DFT results

Within RPBE//r2SCAN+rVV10, the reaction P2(g) → P2* (adsorption of a growth species) on clean GaAs(001)-β2(2×4) (2.55 nm² cell) (remark: not checked against measurements) is found to have an adsorption energy (negative if bound) of -0.47 eV. Within rev-vdW-DF2//r2SCAN+rVV10, AlMe3 adsorbed on β-Si3N4(0001) with 6.0 Si-H and 6.0 NH per nm² (molecular adsorption, coverage 0.67 nm⁻²) (remark: not checked against measurements) is found to have an adsorption energy (against half a free Al2Me6 molecule) of -0.43 eV. Within ωB97M-V//r2SCAN+rVV10, AlMe3 adsorbed on Ge(100)-(2×1), with one SH and one H on each dimer, and every SH on the same side of the row (molecular adsorption, coverage 0.78 nm⁻²) (remark: not checked against measurements; at best metastable, as a reacted form is lower in r2SCAN+rVV10) is found to have an adsorption energy (against half a free Al2Me6 molecule) of -0.29 eV. Within r2SCAN+rVV10, AlMe3 adsorbed on bare amorphous Al2O3 (molecular adsorption, coverage 0.90 nm⁻²) (remark: not checked against measurements; one small patch, and a learned potential made the glass; at best metastable, as a reacted form is lower in r2SCAN+rVV10) is found to have an adsorption energy (against half a free Al2Me6 molecule) of -2.05 eV. Within RPBE on rescaled rev-vdW-DF2 geometries, atomic C on the stepped Mo(321) surface (1.8 C atoms/nm², most stable site) (remark: the same calculation in rev-vdW-DF2 missed its lab check on pure metals) is found to have an adsorption energy (C taken from gaseous CH4 minus 2 H2, negative if exothermic) of 1.34 eV. a single H<sub>2</sub> molecule on suspended graphene with one H-terminated nanopore (one six-atom ring missing, one H on each of 6 rim atoms) was studied in rev-vdW-DF2 on r2SCAN+rVV10 geometries (remark: r2SCAN+rVV10 missed its lab check on the few such cases measured), where its adsorption energy (in its physisorption well, negative if bound) equals -0.068 eV. AlMe2Cl adsorbed on Si(111), with one OH on each top Si atom (coverage 0.87 per nm², intact) was studied in RPBE-D3//r2SCAN+rVV10 (remark: not checked against measurements; an idealized termination), where its adsorption energy (against half a free [AlMe2Cl]2 molecule) equals -0.67 eV. H adsorbed on Al/Ir-terminated IrAl(110) (most favorable site, 2.0 H atoms nm⁻²) was studied in RPBE on rescaled rev-vdW-DF2 geometries (remark: the same calculation in rev-vdW-DF2 missed its lab check on pure metals), where its adsorption energy (H taken from gaseous ½ H2, negative if exothermic) equals -0.50 eV. one neon atom on suspended defect-free monolayer 1H-TaS<sub>2</sub> was studied in RPBE-D3(0) on rev-vdW-DF2 geometries (remark: r2SCAN+rVV10 missed its lab check on the few such cases measured), where its adsorption energy (in its physisorption well, negative if bound) equals -0.048 eV and its energy relative to the free gas (in its well within the opening) equals 5.84 eV. The reaction GaCl(g) → GaCl* (adsorption of a growth species) on clean InP(001) with the (2×4) mixed-dimer reconstruction (surface supercell of 2.77 nm²) was studied in HSE06-D3(BJ)//r2SCAN+rVV10 (remark: not checked against measurements; a bond of the slab itself opens), where its adsorption energy (negative if bound) equals -1.37 eV. AlCl3 adsorbed on hydroxylated m-ZrO2(001), 7.5 bridging OH nm⁻² (coverage 0.93 per nm², intact) was studied in HSE06-D3//r2SCAN+rVV10 (remark: not checked against measurements), where its adsorption energy (against half a free Al2Cl6 molecule) equals -2.29 eV. Within ωB97M-V//r2SCAN+rVV10, AlMe2Cl adsorbed on fluorinated bixbyite In2O3(111), with 3.4 bridging F per nm² (molecular adsorption, coverage 0.56 nm⁻²) (remark: not checked against measurements; at best metastable, as a reacted form is lower in r2SCAN+rVV10) is found to have an adsorption energy (against half a free [AlMe2Cl]2 molecule) of -1.76 eV. a single O<sub>2</sub> molecule on freestanding ML h-BN with one O-substituted nanopore (central N + 3 nearest neighbors removed, 6 edge atoms replaced) was studied in HSE06-D3(BJ) on r2SCAN+rVV10 geometries (remark: r2SCAN+rVV10 missed its lab check on the few such cases measured), where its adsorption energy (in its physisorption well, negative if bound) equals -0.089 eV. AlCl3 adsorbed on GaN(10-10), with one OH on each top Ga and one H on each top N (coverage 1.01 per nm², intact) was studied in RPBE-D3//r2SCAN+rVV10 (remark: not checked against measurements; at best metastable, as a reacted form is lower in r2SCAN+rVV10), where its adsorption energy (against half a free Al2Cl6 molecule) equals -1.46 eV. Within RPBE//r2SCAN+rVV10, the reaction Sb2(g) → Sb2* (adsorption of a growth species) on clean Si(001)-(2×1) capped with a single atomic layer of As (surface supercell of 2.36 nm²) (remark: not checked against measurements; includes a rearrangement of the surface) is found to have an adsorption energy (negative if bound) of -1.51 eV. AlMe2Cl adsorbed on AlN(0001), with NH2 on three in four of the top Al atoms and NH3 on the rest (molecular adsorption, coverage 1.00 nm⁻²) was studied in rev-vdW-DF2//r2SCAN+rVV10 (remark: not checked against measurements; the slab has an unscreened polarization field), where its adsorption energy (against half a free [AlMe2Cl]2 molecule) equals -0.54 eV.